tetragonal LuNbO6Sr2 (#107) | r2SCAN | crystallographic density Dx: 6.32 g cm⁻³ | ΔE vs. competing phases: 50 meV/atom | cohesive energy (E_coh): 6.49 eV/atom
Ba2Pb (Fm-3m) | PBE | crystallographic density Dx: 5.17 g cm⁻³ | ΔE vs. competing phases: 69 meV/atom | cohesive energy (E_coh): 2.73 eV/atom | density of states at the Fermi level: 0.20 per eV per atom